optB86b-vdW predicts that a HfSSe (S-Hf-Se from the bottom) on ZrS₂ bilayer with the ZrS₂ layer on AbC and the HfSSe layer on BcA sites (atomic planes listed from the bottom, A/B/C for anions, layers strained to share one in-plane unit cell) (remark: not checked against measurements) has a valence-band maximum (VBM) vs. vacuum above the slab of -5.846 eV and a conduction-band minimum (CBM) measured from the upper-surface vacuum level of -5.489 eV.
HSE06 gives a vacancy of O next to interstitial H in theta-Al2O3 (space group C2/m) (charge 0, spin 1/2, on the O site with 3 Al at a mean 1.79 Å, about Cs symmetry, nucleus: Al with 6 O at 1.85 to 2.00 Å, 3.25 Å from the atom with the most spin, mean of 2 alike) (remark: this charge is never the stable one; the isotropic part lacks core polarization) a smallest-magnitude principal component of A(²⁷Al) of 16.1 MHz, an aluminum-27 A-tensor principal value ranked second by magnitude of 16.1 MHz and a ²⁷Al principal hyperfine constant Aii (largest in magnitude) of 19.6 MHz.
PBEsol gives P diffusion along the Σ11 (113)[1-10] symmetric tilt grain boundary in fcc Cu (remark: the same calculation in r2SCAN missed its lab check) an Ea along [11̄0], with any defect formation energy included of 1.43 eV, an Ea along [332̄], with any defect formation energy included of 1.71 eV, a minimum activation energy over directions, referenced to bulk diffusion of -0.21 eV and an activation enthalpy of s·δ·Dgb relative to volume diffusion, lowest-energy direction of -0.44 eV.
r²SCAN predicts that an O atom (bonded to 2 In and 2 Zn; to 1 In and 3 Zn without the defect; 2.90 Å from the defect) at interstitial H (charge -1; as a hydroxyl; nearest metals Zn at 2.3 Å, Zn at 2.5 Å, In at 2.6 Å, In at 2.6 Å and In at 2.8 Å) in non-crystalline In-Zn oxide of metal composition In:Zn = 1:2 (remark: not checked against measurements; a learned potential made the glass; it may ionize in a larger cell; metals trap two of the electrons, and in HSE06 such forms are almost never as stable as charge +1; includes a lasting rearrangement of the glass; without the cell's charged background, about 0.2 eV higher per unit of positive charge; with the core hole its sign may differ) has an initial-state O 1s binding energy relative to the average for oxygen in the defect-free film of -0.50 eV and an O 1s BE shift (initial state only, same atom, defective minus pristine) of -0.34 eV.
r²SCAN predicts that an O atom (bonded to 1 In and 2 Zn; 3.50 Å from the defect) at an O vacancy (charge 0; the missing O was bonded to 3 In and 1 Ga; nearest metals In at 1.9 Å, In at 2.1 Å, In at 2.3 Å, Ga at 2.9 Å and Zn at 3.3 Å) in amorphous In-Ga-Zn oxide (In:Ga:Zn = 3:1:2) (remark: such values missed their lab check; a learned potential made the glass) has a NQCC C_Q for ¹⁷O of 4.31 MHz and a ηQ of 0.56.
HISS gives an interstitial nitrogen atom (Nᵢ) in monoclinic zirconium oxide (space group #14) (net magnetization 1 μB (q = -2), 0 μB (q = -3)) (remark: one charge is never the lowest (negative U); such values missed their lab check) an E(q = -2, Req of q = -3) − E(q = -2, Req of q = -2) of 1.94 eV, a Huang–Rhys S of the final charge state -2 after a vertical transition at the geometry of charge state -3 of 66, an effective phonon energy at charge -2, -2/-3 configuration coordinate of 27 meV, an E(q = -3, Req of q = -2) − E(q = -3, Req of q = -3) of 1.81 eV, a Huang–Rhys S of the final charge state -3 after a vertical transition at the geometry of charge state -2 of 60 and an effective phonon energy at charge -3, -2/-3 configuration coordinate of 27 meV.
rev-vdW-DF2 gives the band of the C-C stretch of CH bonded to two C (mixed with the bend of CH bonded to two C; the highest in wavenumber of 3 such; 2 modes per cell) at the reacting site after the step N-H* + SiPh(OMe)3 → N-SiPh(OMe)2* + MeOH on β-Si3N4(0001) with 6.0 NH2 and 6.0 NH per nm² (1.5 nm² cell) (remark: not checked against measurements; the product may have lower forms) an integrated IR absorption intensity per cell, polarised along the surface normal of 0.2 km/mol.
r2SCAN molecular dynamics gives the recoil ejection of Hf from the surface of (1̄11) surface of monoclinic HfO₂, hydroxylated with 2.3 terminal and 2.3 bridging OH groups per nm², after exchange of OH for F at 3.1 per nm² (kick along the outward normal to the Hf atom, which has 6 Hf-O and 1 Hf-F bonds to the surface and lies 2.01 Å below the highest atom, 1.31 nm² cell at 0 K, one trajectory after a recoil of 24.01 eV, the departing fragment being the kicked atoms with any ligands that hung on them, less any that have broken away) a spin moment integrated in the departing fragment's atomic spheres at 124.3 fs of 0.00 μB, a spin moment integrated in the departing fragment's atomic spheres at 163.87 fs of 0.00 μB, a spin moment integrated in the departing fragment's atomic spheres at 193.87 fs of 0.00 μB and a spin moment integrated in the departing fragment's atomic spheres at 225.98 fs of 0.00 μB.
rev-vdW-DF2 gives Ni(iPr-dad)2 adsorbed on Ni/Si-terminated NiSi(111) precovered with 3.9 I per nm² (1.54 nm² cell, iPr-dad: 1,4-diisopropyl-1,4-diazabutadiene) (remark: this method missed its lab check on clean surfaces; it binds differently on the clean surface) a change in adsorption energy relative to the clean surface (positive = weaker binding) of 0.66 eV.
ωB97M-V/SMD//B3LYP-D4 predicts that the reaction of HF with Ge(OH)F₂–OSiH₃ (model compound for oxidized SiGe) that cleaves the Ge–O linkage in aqueous solution (plus 3 explicit H2O, etchant conc. 1 M, proceeding associatively) (remark: this method missed its lab check; the change with temperature is unreliable; another path, with a much lower barrier, may be taken instead) has a ΔG‡(80 °C, largest rise from reactants or any earlier minimum) of 38.5 kJ mol⁻¹ and a log₁₀(k_TST/s⁻¹) per bond (80 °C, [etchant] = 1 M) of 7.2.
r²SCAN gives a Ga atom (neighbours O at 1.86, 1.91 and 1.96 Å; H at 2.02 Å; nearest metal Zn at 2.75 Å; 1.68 Å from the defect) with the most spin in its sphere at an O vacancy holding one H (charge 0; as H on metal; the missing O was bonded to 2 Ga and 2 Zn; nearest metals Ga at 1.7 Å, Ga at 1.9 Å, Zn at 2.2 Å, Zn at 2.4 Å and Zn at 3.5 Å) in non-crystalline Ga-Zn oxide of metal composition Ga:Zn = 1:1 (remark: a learned potential made the glass; this form is never the stable one in HSE06) a spin-up minus spin-down s-electron count in the atomic PAW sphere of 0.110 electrons, a p contribution to the atom's net spin in its projector augmented-wave (PAW) sphere of 0.094 electrons and a d-projected spin population within the atomic PAW sphere of 0.012 electrons.
optB88-vdW//rev-vdW-DF2 predicts that the elementary step SiH₂I* → SiHI* + H* at the Si/Ti-terminated (0001) surface of Ti₅Si₃ (remark: the same calculation in rev-vdW-DF2 missed its lab check; the program warned about an electronic state) has a transition-state energy relative to the adsorbed reactant of 0.37 eV.